Calculated properties

wulfenite (lead molybdate) by DFT-PBEsol => bulk elastic modulus 75 GPa; vs experiment: bulk modulus 72.4 GPa (wulfenite, single crystal, 298 K, adiabatic)
Ta₅Te₄ (space group I4/m) by DFT (r2SCAN) (remark: doubtful: it relaxed to a cell whose proportions differ from the given one's by over 8%) => average volume per atom 23.6 A^3/atom
L11 PtCu (space group R3̄m), Ag_Pt, 1/16 substitution by DFT (r2SCAN) => DOS within ~0.4 eV of EF 0.460 states/eV per atom
pyrite-type palladium diselenide, O_Se, 1/16 substitution by DFT (LDA) (remark: doubtful: it includes the strain energy of another functional's geometry) => substitution energy -0.20 eV
Ba2Ag (space group I4/mmm) by DFT-PBEsol => lowest optical-branch frequency at the BZ center (negative for an imaginary mode) 54.84 cm^-1
NaCu₃ZrTeSeS₂ (space group Cm) by WC => harmonic average of the effective mass of holes over crystal directions 0.662 mₑ
(1 0 0)-oriented Pt₂Au₂Cu₃ surface (space group P1̄), d_slab = 8.1 Å by DFT (LDA) => DOS within ~0.2 eV of EF 0.561 states/eV per atom
Ga₆Al₂PNAs₆ (space group Amm2) by MS0 (remark: doubtful: it includes the strain energy of another functional's geometry) => ΔHf -0.41 eV per atom
GeBi₃O₇ (space group C222₁) by SevenNet-l3i5 (machine-learned potential) => average volume per atom 14.1 A^3/atom
Fe4Co2PdNi (space group P4mm), Ru substituting for Co (13-fold site), 25% Ru by DFT-PBEsol => lattice parameter a 2.546 Å, cell parameter along the c axis 14.11 Å, average distance from the dopant site to its 13 nearest neighbors 2.586 Å, per-atom volume change ΔV/V0 -0.772 %
PdNiGe (space group P4/nmm), Heᵢ (q = 0), 24-atom host supercell by DFT (r2SCAN) => DOS within ~0.4 eV of EF 0.228 states/eV per atom
(112̄0)-oriented ZrPdAg surface (space group P6₃/mmc), d_slab = 9.4 Å by rev-vdW-DF2 => calculated band-gap energy 0.00 eV
(1 1 0)-oriented Mg₄In₃Ga surface (space group P4/mmm), d_slab = 4.5 Å by DFT (r2SCAN) => surface energy σ 0.66 J/m²
(0 0 1)-oriented Pb₅S₂Se₃ surface (space group Immm), d_slab = 10.6 Å by HSEsol => ionisation energy 4.62 eV
YSc₃Al₄ (space group Im3̄m) by SevenNet-0 (machine-learned potential) => bulk elastic modulus 77 GPa
RuCo₂Ni₂Al₅ (space group P4mm) by DFT-PBEsol => calculated band-gap energy 0.00 eV
Pd₃S (space group Cmcm) by DFT (r2SCAN) => DOS within ~0.4 eV of EF 0.497 states/eV per atom
Cu₄TeSe₅ (space group Pmmn) by DFT (r2SCAN) => DOS within ~0.4 eV of EF 0.577 states/eV per atom
Pb₃Cd₄S₅Se₂ (space group P1), Al_Pb (site 3 of 3), 1/6 substitution by DFT-PBEsol (remark: doubtful: a label or description may not fit the structure that was computed) => average distance from the dopant site to its 6 nearest neighbors 2.738 Å
Ta₂CrC₃ (space group P3̄m1) by hybrid DFT (HSE06) => DOS within ~0.4 eV of EF 0.184 states/eV per atom, spin polarization around the Fermi energy -1.90 %, maximum local spin moment 2.522 Bohr magnetons
Hf₂Mo₄CN₅ (space group C2), v_N (q = 0) (site 2 of 3), 36-atom host supercell, chemical potentials taken from the elemental phases by DFT (r2SCAN) => defect formation energy 2.87 eV
ScPt₅P (space group P4/mmm), v_Sc (q = 0), 28-atom host supercell, chemical potentials taken from the elemental phases by LAK (remark: doubtful: it includes the strain energy of another functional's geometry) => defect formation energy 4.36 eV
CoNiSi (space group Pnma), (001) surface, 14.0 Å film by DFT-PBEsol => average nearest-neighbor distance ⟨dNN⟩ 2.273 Å, separation of the film's two opposite outermost atomic planes 12.83 Å, shortest interatomic distance 2.185 Å
CeNiB₄ (space group I4/mmm), v_Ce (q = 0) (21-fold site), 24-atom host supercell, chemical potentials taken from the elemental phases by N12 (remark: doubtful: it includes the strain energy of another functional's geometry) => defect formation energy 5.87 eV